Calculated properties

* Pt₅Ni₄ [#12]: PET-OMat-S (machine-learned potential) ΔEf -0.07 eV per atom
* NaCd₄P₃ [#166]: PBEsol+D3(BJ) (remark: doubtful: it includes the strain energy of another functional's geometry) ΔEf -0.08 eV per atom
* SnGe₃Si₃ [#160]: HSE ΔEf 0.07 eV per atom
* Sc₂PBi [#160]: HSE (remark: doubtful: it includes the strain energy of another functional's geometry) ΔEf -1.15 eV per atom
* ScBi3S6 [P21/m]: PET-OMAD-S+D3(BJ) (machine-learned potential) ΔEf -0.87 eV per atom
* CoPt₂Cu [#166]: r²SCAN ΔEf -0.12 eV per atom
* TiNb₃Co₄Cu₂ [#38]: PET-OMat-S (machine-learned potential) ΔEf -0.08 eV per atom
* Ti₂ZrMoS₈ [#12]: PET-OMat-S (machine-learned potential) (remark: doubtful: it includes the strain energy of another functional's geometry) ΔEf -1.14 eV per atom
* LaYBi [#139]: GGA-PBEsol ΔEf -0.74 eV per atom
* CsRbAu₂ [#38]: PET-OMat-S (machine-learned potential) ΔEf -0.33 eV per atom
* CoSeBr [#12], freestanding sheet, 1 layer thick: r2SCAN+rVV10 ΔEf -0.48 eV per atom
* MnFe₆Ge₆ [#191]: MACE-MPA-0 (machine-learned potential) ΔEf -0.09 eV per atom
* MgYZn [P-62m]: PET-OMAD-S (machine-learned potential) ΔEf -0.29 eV per atom
* Nb₃W₁₃ [#38]: r²SCAN ΔEf -0.05 eV per atom
* RhPd₃Au₅ [#44]: MS-PBEl (remark: doubtful: it includes the strain energy of another functional's geometry) ΔEf 0.00 eV per atom
* TiCu₃ [#194]: HSE (remark: doubtful: it includes the strain energy of another functional's geometry) ΔEf 0.07 eV per atom
* Zr₂Ta₃C₅ [#139]: optB86b-vdW (remark: doubtful: it includes the strain energy of another functional's geometry) ΔEf -0.81 eV per atom
* ZrGeSSe3 [Cmc21]: PET-OMat-S+D3(BJ) (machine-learned potential) ΔEf -0.84 eV per atom
* PdGa₄Al [#140]: PET-OMat-S (machine-learned potential) ΔEf -0.28 eV per atom
* Cs₃TcO₄ [#121]: r²SCAN ΔEf -1.74 eV per atom
* Ba2Sr4Bi3O2 [I4/mmm]: TM (remark: doubtful: it includes the strain energy of another functional's geometry) ΔEf -1.60 eV per atom
* GaIn4AsPSb3 [Pm]: PET-MAD-S 1.6 (machine-learned potential) ΔEf -0.26 eV per atom
* TaNbNi₂Pt₂ [#25]: optB88-vdW (remark: doubtful: it includes the strain energy of another functional's geometry) ΔEf -0.50 eV per atom
* AuTlBr₄ [#12], freestanding sheet, 1 layer thick: rVV10 ΔEf -0.56 eV per atom
* PtGeS [#29]: PET-OMat-S+D3(BJ) (machine-learned potential) ΔEf -0.69 eV per atom
* Hf₃Zr₃GaBi₂ [#189]: PET-MAD-S 1.6 (machine-learned potential) ΔEf -0.46 eV per atom
* Pt12Si3Ge [Cm]: MS-PBEl (remark: doubtful: it includes the strain energy of another functional's geometry) ΔEf -0.46 eV per atom
* Y₂O₂Cl₅ [#65]: HSE (remark: doubtful: it includes the strain energy of another functional's geometry) ΔEf -1.45 eV per atom
* In₂Sb₂Se₃Te₃ [#1], freestanding sheet, 1 layer thick: SevenNet-l3i5 (machine-learned potential) (remark: doubtful: it includes the strain energy of another functional's geometry) ΔEf -0.29 eV per atom
* Ca₄AsP₇ [#8]: r²SCAN ΔEf -0.86 eV per atom
* Sc₅CuSe₆S₂ [#160]: HSE ΔEf -1.79 eV per atom
* Ta₄NbSe₄ [#87]: r²SCAN ΔEf -0.57 eV per atom